Calculated properties

Task: estimate the r²SCAN result for B1 K2 Na1 P2 in #12.
Answer: theoretical E_g 2.13 eV

Task: estimate the HSE result for Au1 K1 O1 in #139.
Answer: theoretical E_g 2.77 eV

Task: estimate the HSE result for Ca2 Cs1 F6 Tl1 in #225.
Answer: theoretical E_g 6.75 eV

Q: What does r²SCAN+rVV10 give for Br1 Li1 O2 Pb2 in #8?
A: The theoretical E_g is 2.31 eV.

Experimentally, Li2WO4 (R-3) has an optical gap of 4.1 eV (direct allowed Tauc fit, UV-Vis Kubelka-Munk Tauc plot).
Q: What does HSE give for Li2WO4 in I-42d?
A: The theoretical E_g is 6.64 eV.

As measured, Cd1 Li2 S4 Si1 (orthorhombic, Pmn21) has a band gap of 3.76 eV.
Q: What does HSEsol give for Cd1 Li2 S4 Si1 in #121?
A: The theoretical E_g is 3.73 eV.

Task: estimate the HSE result for antifluorite K2ReCl6 in #225.
Answer: theoretical E_g 2.86 eV

Task: estimate the HSE result for C1 F2 Gd2 in #164.
Answer: theoretical E_g 1.87 eV

Task: estimate the r²SCAN+rVV10 result for As1 Os1 Ti1 in #129.
Answer: theoretical E_g 0.00 eV

Task: estimate the r²SCAN result for Na2Al2Ti3O9 in P-3m1.
Answer: theoretical E_g 0.00 eV

Task: estimate the HSE result for Ba2 O10 Rb1 Ta3 in #107.
Answer: theoretical E_g 3.29 eV

Q: What does HSE give for Ag3 Hf1 Li1 Se4 in #215?
A: The theoretical E_g is 2.22 eV.

Q: What does r²SCAN give for Ba1 Li2 Mg1 N2 in #115?
A: The theoretical E_g is 1.13 eV.

Q: What does r²SCAN give for B2 O4 Zn1 in #148?
A: The theoretical E_g is 5.60 eV.

Q: What does r²SCAN+rVV10 give for Th3Pt3As4 in P3m1?
A: The theoretical E_g is 0.00 eV.

As measured, Ag1 In1 Te2 (I-42d) has a band gap of 1.0 eV (approximate).
Q: What does r²SCAN+rVV10 give for Ag1 In1 Te2 in #65?
A: The theoretical E_g is 0.28 eV.

Task: estimate the r²SCAN result for I2 Mg3 S4 Si1 in #5.
Answer: theoretical E_g 3.44 eV

Task: estimate the GGA-PBE result for LiY5Sn3 in P63/mcm.
Answer: theoretical E_g 0.00 eV

Q: What does r²SCAN+D4 give for O1 Te2 Ti2 in #139?
A: The theoretical E_g is 0.00 eV.

Q: What does r²SCAN give for Fe1 Ni1 Si1 in #194?
A: The theoretical E_g is 0.00 eV.

Task: estimate the HSE result for O4 Sn1 Zr1 in #13.
Answer: theoretical E_g 5.25 eV

Task: estimate the HSE result for Cd3 Cl2 Te2 in #199.
Answer: theoretical E_g 2.52 eV

Task: estimate the r²SCAN result for As2 Ba1 Mg1 Zn1 in #131.
Answer: theoretical E_g 0.61 eV

Task: estimate the r²SCAN+rVV10 result for Br2 Cs1 Cu1 in #63.
Answer: theoretical E_g 2.32 eV